Calculated properties

HfSi on Si(001), with segregated Bi / DFT-r2SCAN / areal energy density of the interface 1.97 J/m^2
film of dinickel silicide on silicon (111), with interfacial B / DFT-r2SCAN / areal energy density of the interface 0.68 J/m^2